Relaxed structures from a DFT study of ZnS (F-43m); in tension along [110]

They can include metastable forms, forms that only their symmetry keeps from distorting, and reference structures, such as a clean host or a free molecule. Many lattices were held, and may come from another functional.

The crystal (ZnS), relaxed in r2SCAN with its tensile strain held at 1% and its other strains free:
{"group": "Imm2", "cell": {"a": 3.815, "b": 3.852, "c": 5.359}, "sites": [["S", "2b", 0, 0.5, 0.7508], ["Zn", "2a", 0, 0, 0.9992]]}

The crystal (ZnS), relaxed in r2SCAN with its tensile strain held at 2.5% and its other strains free:
{"group": "Imm2", "cell": {"a": 3.817, "b": 3.909, "c": 5.308}, "sites": [["S", "2b", 0, 0.5, 0.7521], ["Zn", "2a", 0, 0, 0.9979]]}

The crystal (ZnS), relaxed in r2SCAN with its tensile strain held at 5% and its other strains free:
{"group": "Imm2", "cell": {"a": 3.821, "b": 4.004, "c": 5.22}, "sites": [["S", "2b", 0, 0.5, 0.754], ["Zn", "2a", 0, 0, 0.996]]}

The crystal (ZnS), relaxed in r2SCAN with its tensile strain held at 7.5% and its other strains free:
{"group": "Imm2", "cell": {"a": 3.828, "b": 4.099, "c": 5.127}, "sites": [["S", "2b", 0, 0.5, 0.7557], ["Zn", "2a", 0, 0, 0.9943]]}

The crystal (ZnS), relaxed in r2SCAN with its tensile strain held at 10% and its other strains free:
{"group": "Imm2", "cell": {"a": 3.835, "b": 4.195, "c": 5.032}, "sites": [["S", "2b", 0, 0.5, 0.7572], ["Zn", "2a", 0, 0, 0.9928]]}

The crystal (ZnS), relaxed in r2SCAN with its tensile strain held at 12.5% and its other strains free:
{"group": "Imm2", "cell": {"a": 3.845, "b": 4.29, "c": 4.935}, "sites": [["S", "2b", 0, 0.5, 0.7584], ["Zn", "2a", 0, 0, 0.9916]]}

The crystal (ZnS), relaxed in r2SCAN with its tensile strain held at 15% and its other strains free:
{"group": "Imm2", "cell": {"a": 3.854, "b": 4.385, "c": 4.833}, "sites": [["S", "2b", 0, 0.5, 0.7596], ["Zn", "2a", 0, 0, 0.9904]]}

The crystal (ZnS), relaxed in r2SCAN with its tensile strain held at 17.5% and its other strains free:
{"group": "Imm2", "cell": {"a": 3.862, "b": 4.481, "c": 4.727}, "sites": [["S", "2b", 0, 0.5, 0.7609], ["Zn", "2a", 0, 0, 0.9891]]}

The crystal (ZnS), relaxed in r2SCAN with its tensile strain held at 20% and its other strains free:
{"group": "Imm2", "cell": {"a": 3.869, "b": 4.576, "c": 4.623}, "sites": [["S", "2b", 0, 0.5, 0.7624], ["Zn", "2a", 0, 0, 0.9876]]}

The crystal (ZnS), relaxed in r2SCAN with its tensile strain held at 22.5% and its other strains free:
{"group": "Imm2", "cell": {"a": 3.876, "b": 4.671, "c": 4.51}, "sites": [["S", "2b", 0, 0.5, 0.764], ["Zn", "2a", 0, 0, 0.986]]}

The crystal (ZnS), relaxed in r2SCAN with its tensile strain held at 25% and its other strains free:
{"group": "Imm2", "cell": {"a": 3.876, "b": 4.767, "c": 4.404}, "sites": [["S", "2b", 0, 0.5, 0.766], ["Zn", "2a", 0, 0, 0.984]]}

The crystal (ZnS), relaxed in r2SCAN with its tensile strain held at 30% and its other strains free:
{"group": "Imm2", "cell": {"a": 3.866, "b": 4.957, "c": 4.198}, "sites": [["S", "2b", 0, 0.5, 0.7714], ["Zn", "2a", 0, 0, 0.9786]]}

The crystal (ZnS), relaxed in r2SCAN with its tensile strain held at 32.5% and its other strains free:
{"group": "Imm2", "cell": {"a": 3.855, "b": 5.053, "c": 4.099}, "sites": [["S", "2b", 0, 0.5, 0.7752], ["Zn", "2a", 0, 0, 0.9748]]}

The crystal (ZnS), relaxed in r2SCAN with its tensile strain held at 27.5% and its other strains free:
{"group": "Imm2", "cell": {"a": 3.874, "b": 4.862, "c": 4.303}, "sites": [["S", "2b", 0, 0.5, 0.7684], ["Zn", "2a", 0, 0, 0.9816]]}

The crystal (ZnS), relaxed in PBEsol with its tensile strain held at 1% and its other strains free:
{"group": "Imm2", "cell": {"a": 3.791, "b": 3.828, "c": 5.326}, "sites": [["S", "2b", 0, 0.5, 0.7509], ["Zn", "2a", 0, 0, 0.9991]]}

The crystal (ZnS), relaxed in PBEsol with its tensile strain held at 2.5% and its other strains free:
{"group": "Imm2", "cell": {"a": 3.792, "b": 3.885, "c": 5.276}, "sites": [["S", "2b", 0, 0.5, 0.7522], ["Zn", "2a", 0, 0, 0.9978]]}

The crystal (ZnS), relaxed in PBEsol with its tensile strain held at 5% and its other strains free:
{"group": "Imm2", "cell": {"a": 3.797, "b": 3.979, "c": 5.188}, "sites": [["S", "2b", 0, 0.5, 0.7542], ["Zn", "2a", 0, 0, 0.9958]]}

The crystal (ZnS), relaxed in PBEsol with its tensile strain held at 7.5% and its other strains free:
{"group": "Imm2", "cell": {"a": 3.802, "b": 4.074, "c": 5.095}, "sites": [["S", "2b", 0, 0.5, 0.756], ["Zn", "2a", 0, 0, 0.994]]}

The crystal (ZnS), relaxed in PBEsol with its tensile strain held at 10% and its other strains free:
{"group": "Imm2", "cell": {"a": 3.81, "b": 4.169, "c": 5.0}, "sites": [["S", "2b", 0, 0.5, 0.7576], ["Zn", "2a", 0, 0, 0.9924]]}

The crystal (ZnS), relaxed in PBEsol with its tensile strain held at 12.5% and its other strains free:
{"group": "Imm2", "cell": {"a": 3.819, "b": 4.264, "c": 4.901}, "sites": [["S", "2b", 0, 0.5, 0.759], ["Zn", "2a", 0, 0, 0.991]]}

The crystal (ZnS), relaxed in PBEsol with its tensile strain held at 15% and its other strains free:
{"group": "Imm2", "cell": {"a": 3.828, "b": 4.358, "c": 4.798}, "sites": [["S", "2b", 0, 0.5, 0.7604], ["Zn", "2a", 0, 0, 0.9896]]}

The crystal (ZnS), relaxed in PBEsol with its tensile strain held at 17.5% and its other strains free:
{"group": "Imm2", "cell": {"a": 3.837, "b": 4.453, "c": 4.69}, "sites": [["S", "2b", 0, 0.5, 0.7618], ["Zn", "2a", 0, 0, 0.9882]]}

The crystal (ZnS), relaxed in PBEsol with its tensile strain held at 20% and its other strains free:
{"group": "Imm2", "cell": {"a": 3.845, "b": 4.548, "c": 4.577}, "sites": [["S", "2b", 0, 0.5, 0.7635], ["Zn", "2a", 0, 0, 0.9865]]}

The crystal (ZnS), relaxed in PBEsol with its tensile strain held at 22.5% and its other strains free:
{"group": "Imm2", "cell": {"a": 3.852, "b": 4.642, "c": 4.46}, "sites": [["S", "2b", 0, 0.5, 0.7655], ["Zn", "2a", 0, 0, 0.9845]]}

The crystal (ZnS), relaxed in PBEsol with its tensile strain held at 27.5% and its other strains free:
{"group": "Imm2", "cell": {"a": 3.851, "b": 4.832, "c": 4.22}, "sites": [["S", "2b", 0, 0.5, 0.7714], ["Zn", "2a", 0, 0, 0.9786]]}

The crystal (ZnS), relaxed in PBEsol with its tensile strain held at 30% and its other strains free:
{"group": "Imm2", "cell": {"a": 3.831, "b": 4.927, "c": 4.085}, "sites": [["S", "2b", 0, 0.5, 0.7783], ["Zn", "2a", 0, 0, 0.9717]]}

The crystal (ZnS), relaxed in PBEsol with its tensile strain held at 25% and its other strains free:
{"group": "Imm2", "cell": {"a": 3.853, "b": 4.737, "c": 4.334}, "sites": [["S", "2b", 0, 0.5, 0.7687], ["Zn", "2a", 0, 0, 0.9813]]}

The crystal (ZnS), relaxed in RPBE with its tensile strain held at 1% and its other strains free:
{"group": "Imm2", "cell": {"a": 3.899, "b": 3.937, "c": 5.482}, "sites": [["S", "2b", 0, 0.5, 0.7507], ["Zn", "2a", 0, 0, 0.9993]]}

The crystal (ZnS), relaxed in RPBE with its tensile strain held at 2.5% and its other strains free:
{"group": "Imm2", "cell": {"a": 3.901, "b": 3.996, "c": 5.437}, "sites": [["S", "2b", 0, 0.5, 0.7518], ["Zn", "2a", 0, 0, 0.9982]]}

The crystal (ZnS), relaxed in RPBE with its tensile strain held at 5% and its other strains free:
{"group": "Imm2", "cell": {"a": 3.904, "b": 4.093, "c": 5.357}, "sites": [["S", "2b", 0, 0.5, 0.7533], ["Zn", "2a", 0, 0, 0.9967]]}

The crystal (ZnS), relaxed in RPBE with its tensile strain held at 7.5% and its other strains free:
{"group": "Imm2", "cell": {"a": 3.908, "b": 4.191, "c": 5.278}, "sites": [["S", "2b", 0, 0.5, 0.7544], ["Zn", "2a", 0, 0, 0.9956]]}

The crystal (ZnS), relaxed in RPBE with its tensile strain held at 10% and its other strains free:
{"group": "Imm2", "cell": {"a": 3.913, "b": 4.288, "c": 5.197}, "sites": [["S", "2b", 0, 0.5, 0.7552], ["Zn", "2a", 0, 0, 0.9948]]}

The crystal (ZnS), relaxed in RPBE with its tensile strain held at 12.5% and its other strains free:
{"group": "Imm2", "cell": {"a": 3.917, "b": 4.386, "c": 5.116}, "sites": [["S", "2b", 0, 0.5, 0.7559], ["Zn", "2a", 0, 0, 0.9941]]}

The crystal (ZnS), relaxed in RPBE with its tensile strain held at 15% and its other strains free:
{"group": "Imm2", "cell": {"a": 3.922, "b": 4.483, "c": 5.037}, "sites": [["S", "2b", 0, 0.5, 0.7564], ["Zn", "2a", 0, 0, 0.9936]]}

The crystal (ZnS), relaxed in RPBE with its tensile strain held at 17.5% and its other strains free:
{"group": "Imm2", "cell": {"a": 3.926, "b": 4.581, "c": 4.957}, "sites": [["S", "2b", 0, 0.5, 0.7568], ["Zn", "2a", 0, 0, 0.9932]]}

The crystal (ZnS), relaxed in RPBE with its tensile strain held at 20% and its other strains free:
{"group": "Imm2", "cell": {"a": 3.931, "b": 4.678, "c": 4.878}, "sites": [["S", "2b", 0, 0.5, 0.757], ["Zn", "2a", 0, 0, 0.993]]}

The crystal (ZnS), relaxed in RPBE with its tensile strain held at 22.5% and its other strains free:
{"group": "Imm2", "cell": {"a": 3.934, "b": 4.775, "c": 4.803}, "sites": [["S", "2b", 0, 0.5, 0.7571], ["Zn", "2a", 0, 0, 0.9929]]}

The crystal (ZnS), relaxed in RPBE with its tensile strain held at 27.5% and its other strains free:
{"group": "Imm2", "cell": {"a": 3.938, "b": 4.97, "c": 4.66}, "sites": [["S", "2b", 0, 0.5, 0.7573], ["Zn", "2a", 0, 0, 0.9927]]}

The crystal (ZnS), relaxed in RPBE with its tensile strain held at 30% and its other strains free:
{"group": "Imm2", "cell": {"a": 3.939, "b": 5.068, "c": 4.593}, "sites": [["S", "2b", 0, 0.5, 0.7573], ["Zn", "2a", 0, 0, 0.9927]]}

The crystal (ZnS), relaxed in RPBE with its tensile strain held at 25% and its other strains free:
{"group": "Imm2", "cell": {"a": 3.936, "b": 4.873, "c": 4.734}, "sites": [["S", "2b", 0, 0.5, 0.7571], ["Zn", "2a", 0, 0, 0.9929]]}
